{"formula": "KYTe2", "sg": "R-3m, No. 166", "xc": "AMSET without the carriers' screening of phonons (r2SCAN's bands fitted to HSE06's, with spin-orbit coupling)", "n-type carrier mobility at 600 K computed with AMSET [cm² V⁻¹ s⁻¹]": 12, "maximum n-type power factor at 600 K (AMSET) [μW/(cm K²)]": 10.8, "AMSET-predicted Seebeck coefficient α at 600 K for 10¹⁹ cm⁻³ electron doping [uV/K]": -423, "ZT at optimal n-type doping (T = 600 K, assumed κL)": 0.46, "electron mobility μe at 600 K along the second-highest-mobility axis (AMSET) [cm² V⁻¹ s⁻¹]": 15, "Fröhlich scattering rate for electrons in the pristine material at 600 K [per ps]": 279.6}
{"formula": "Ba3AsP2", "sg": "P-62m, No. 189", "xc": "AMSET without the carriers' screening of phonons (r2SCAN's bands fitted to HSE06's, with spin-orbit coupling)", "n-type carrier mobility at 600 K computed with AMSET [cm² V⁻¹ s⁻¹]": 19, "maximum n-type power factor at 600 K (AMSET) [μW/(cm K²)]": 7.3, "AMSET-predicted Seebeck coefficient α at 600 K for 10¹⁹ cm⁻³ electron doping [uV/K]": -306, "ZT at optimal n-type doping (T = 600 K, assumed κL)": 0.23, "electron mobility μe at 600 K along the second-highest-mobility axis (AMSET) [cm² V⁻¹ s⁻¹]": 8, "Fröhlich scattering rate for electrons in the pristine material at 600 K [per ps]": 188.1}
{"formula": "BiSb3Te6", "sg": "R3m", "case": "temperature: 600, bands: hse06, carriers: electrons, doping: 19", "xc": "AMSET without the carriers' screening of phonons (r2SCAN's bands fitted to HSE06's, with spin-orbit coupling)", "n-type carrier mobility at 600 K computed with AMSET [cm² V⁻¹ s⁻¹]": 110, "electron mobility μe at 600 K along the second-highest-mobility axis (AMSET) [cm² V⁻¹ s⁻¹]": 127, "ratio of POP to total scattering rate for electrons in the pristine crystal at T = 600 K [%]": 87, "Fröhlich scattering rate for electrons in the pristine material at 600 K [per ps]": 66.7, "electron mobility at n = 10¹⁹ cm⁻³ and 600 K (AMSET) [cm² V⁻¹ s⁻¹]": 105, "electrical conductivity at an electron concentration of 10¹⁹ cm⁻³ and 600 K (AMSET) [S/cm]": 351}
{"formula": "Cu2ZnSiTeSe3", "sg": "Cm", "xc": "AMSET without the carriers' screening of phonons (r2SCAN's bands fitted to HSE06's, with spin-orbit coupling)", "n-type carrier mobility at 600 K computed with AMSET [cm² V⁻¹ s⁻¹]": 251, "maximum n-type power factor at 600 K (AMSET) [μW/(cm K²)]": 11.4, "AMSET-predicted Seebeck coefficient α at 600 K for 10¹⁹ cm⁻³ electron doping [uV/K]": -199, "ZT at optimal n-type doping (T = 600 K, assumed κL)": 0.44, "electron mobility μe at 600 K along the second-highest-mobility axis (AMSET) [cm² V⁻¹ s⁻¹]": 240, "Fröhlich scattering rate for electrons in the pristine material at 600 K [per ps]": 34.8}
{"formula": "ZnGaAlO4", "sg": "Imma, No. 74", "xc": "AMSET without the carriers' screening of phonons (r2SCAN's bands fitted to HSE06's, with spin-orbit coupling)", "n-type carrier mobility at 600 K computed with AMSET [cm² V⁻¹ s⁻¹]": 38, "maximum n-type power factor at 600 K (AMSET) [μW/(cm K²)]": 1.9, "AMSET-predicted Seebeck coefficient α at 600 K for 10¹⁹ cm⁻³ electron doping [uV/K]": -202, "ZT at optimal n-type doping (T = 600 K, assumed κL)": 0.10, "electron mobility μe at 600 K along the second-highest-mobility axis (AMSET) [cm² V⁻¹ s⁻¹]": 36, "Fröhlich scattering rate for electrons in the pristine material at 600 K [per ps]": 136.8}
{"formula": "γ-In2Se3", "xc": "AMSET without the carriers' screening of phonons (r2SCAN's bands fitted to HSE06's, with spin-orbit coupling)", "n-type carrier mobility at 600 K computed with AMSET [cm² V⁻¹ s⁻¹]": 88, "maximum n-type power factor at 600 K (AMSET) [μW/(cm K²)]": 4.1, "AMSET-predicted Seebeck coefficient α at 600 K for 10¹⁹ cm⁻³ electron doping [uV/K]": -175, "ZT at optimal n-type doping (T = 600 K, assumed κL)": 0.19, "electron mobility μe at 600 K along the second-highest-mobility axis (AMSET) [cm² V⁻¹ s⁻¹]": 93, "Fröhlich scattering rate for electrons in the pristine material at 600 K [per ps]": 113.0}
{"formula": "Mg2ZnTe3", "sg": "Cc, No. 9", "xc": "AMSET without the carriers' screening of phonons (r2SCAN's bands fitted to HSE06's, with spin-orbit coupling)", "n-type carrier mobility at 600 K computed with AMSET [cm² V⁻¹ s⁻¹]": 120, "maximum n-type power factor at 600 K (AMSET) [μW/(cm K²)]": 4.0, "AMSET-predicted Seebeck coefficient α at 600 K for 10¹⁹ cm⁻³ electron doping [uV/K]": -172, "ZT at optimal n-type doping (T = 600 K, assumed κL)": 0.20, "electron mobility μe at 600 K along the second-highest-mobility axis (AMSET) [cm² V⁻¹ s⁻¹]": 111, "Fröhlich scattering rate for electrons in the pristine material at 600 K [per ps]": 76.1}
{"formula": "Zn2PN3", "sg": "Cmc21", "xc": "AMSET without the carriers' screening of phonons (r2SCAN's bands fitted to HSE06's, with spin-orbit coupling)", "n-type carrier mobility at 600 K computed with AMSET [cm² V⁻¹ s⁻¹]": 49, "maximum n-type power factor at 600 K (AMSET) [μW/(cm K²)]": 3.1, "AMSET-predicted Seebeck coefficient α at 600 K for 10¹⁹ cm⁻³ electron doping [uV/K]": -218, "ZT at optimal n-type doping (T = 600 K, assumed κL)": 0.16, "electron mobility μe at 600 K along the second-highest-mobility axis (AMSET) [cm² V⁻¹ s⁻¹]": 52, "Fröhlich scattering rate for electrons in the pristine material at 600 K [per ps]": 93.0}